DFT results

Calculations on FeOCl-type ZrNCl with derived from G0W0 with the Bethe-Salpeter equation (from r²SCAN) yield a computed abs(E_g,opt − 4.4 eV) of 1.60 eV.
With derived from G0W0 with the Bethe-Salpeter equation (from r²SCAN), we obtain for ScAlS4H2 [P1] a computed abs(E_g,opt − 4.4 eV) of 0.76 eV.
Calculations on MgBaPH [P4/nmm] with derived from G0W0 with the Bethe-Salpeter equation (from r²SCAN) yield a computed abs(E_g,opt − 4.4 eV) of 1.89 eV.
Calculations on Y(BH4)Br2 [C2/c] with derived from G0W0 with the Bethe-Salpeter equation (from r²SCAN) yield a computed abs(E_g,opt − 4.4 eV) of 0.73 eV.
Calculations on YH2Cl [P21/m] with derived from G0W0 with the Bethe-Salpeter equation (from r²SCAN) yield a computed abs(E_g,opt − 4.4 eV) of 0.13 eV.
With derived from G0W0 with the Bethe-Salpeter equation (from r²SCAN), we obtain for ScHBrCl [P63mc] a computed abs(E_g,opt − 4.4 eV) of 0.26 eV.